Si-I, point defect Mo(Si) by r²SCAN (remark: may be far off, from a poor partition) -> Bader charge of the Mo atom (defect charge 0) 0.27 e, Bader charge of the Mo atom (defect charge -1) 0.15 e
gas-phase bond fission of RuF2(CO) yielding RuF(CO) + F by PBE0-D3(BJ)//ωB97X-D3(BJ) (remark: not checked against measurements) -> bond dissociation energy at 0 K 4.18 eV
a-InGaZnO4 at a low density of 5.53 g/cm³, In atom (bonded to 5 O; 3.46 Å from the defect) at an O vacancy holding one H (charge -1; as H on metal; the missing O was bonded to 1 In and 2 Ga; nearest metals Ga at 1.6 Å, In at 2.1 Å, Ga at 2.5 Å, Zn at 3.4 Å and In at 3.5 Å) by LAK on r2SCAN geometries (remark: such values missed their lab check, which had only other elements; a learned potential made the glass; metals trap two of the electrons, and in HSE06 such forms are almost never as stable as charge +1; includes a lasting rearrangement of the glass) -> quadrupole coupling C_Q of ¹¹⁵In 273 MHz
gaseous RhH(CO)4 by ωB97M-V//PBE0-D3(BJ) -> ground-state spin multiplicity 1
m-Hf0.5Zr0.5O2 (011) slab in vacuum (P21/c, 8 cation layers), alternating planes of hafnium and zirconium, uptake of 5 H2O per 38 Å² cell on each face by LDA on r2SCAN+rVV10 geometries (remark: not checked against measurements) -> energy relative to the bulk monoclinic (P21/c) phase and free H2O at 0 K -429.2 meV per cation
α-WSi2 by r2SCAN + Boltzmann transport (remark: this method missed its lab check) -> phonon-limited resistivity at 673 K (along a) 32.8 μΩ cm, phonon-limited resistivity at 673 K (along c) 21.7 μΩ cm, phonon-limited resistivity at 673 K (averaged over directions) 28.1 μΩ cm
N2H4(ads) → NH2NH(ads) + H(ads) on the W(110) surface by r2SCAN+rVV10//rev-vdW-DF2 (remark: the same calculation in rev-vdW-DF2 missed its lab check) -> activation barrier from the adsorbed reactant 0.61 eV, energy of the transition state relative to the gas-phase reactant -1.43 eV
the aqueous cleavage of the Si-O bond of Si(CH3)(OCH3)(CH2OC(O)(C(CH3)(=CH2)))-OCH3 by acid hydrolysis with H3O⁺, 3 further explicit waters, etchant at 1 mol/L, associative path by LC-ωPBE-D3(BJ)/SMD//B3LYP-D4 (remark: this method missed its lab check; probably too high, as the hydronium must stay beside the bond) -> Gibbs energy barrier at 25 °C (largest rise from the reactants or any minimum reached first) 69.1 kJ/mol, log10 of the Eyring rate per bond in s⁻¹ (25 °C, 1 mol/L of etchant) 0.7
decomposition of adsorbed Co(CH2CHCH)(CO)3 to adsorbed Co(CO)3 and adsorbed CH2CHCH on Al/Co-terminated CoAl(110) by optB88-vdW//rev-vdW-DF2 (remark: the same calculation in rev-vdW-DF2 missed its lab check; the program warned about an electronic state) -> activation barrier from the adsorbed reactant 0.04 eV
vitreous SiO2, one Cl2 molecule, static geometry at the minimum-energy site of one simulation cell, centre 3.43 Å from the closest atom of the guest-free glass, closest contact Cl···O = 2.90 Å by r2SCAN+rVV10 (remark: a learned potential made the glass) -> Bader charge of the molecule 0.00 e, bond length in the molecule 1.986 Å, largest displacement of an atom of the glass 0.05 Å, strain energy of the glass 0.01 eV
polar orthorhombic ZrO2 (space group 29) with cation-site Ca at 9.38% and compensating O vacancies on 4.69% of the O sublattice, unstressed, one Zr29Ca3O61 SQS, +P to −P along the lowest unconstrained path located, 32 f.u. switched by GGA-PBEsol (remark: not checked against measurements; the polar phase is strongly distorted) -> switching barrier 60.2 meV per formula unit
Hf(NCO) + NCO dissociation channel of the isolated Hf(NCO)2 molecule by B2GP-PLYP-D3(BJ)//ωB97X-D3(BJ) (remark: not checked against measurements) -> bond dissociation energy at 0 K 5.56 eV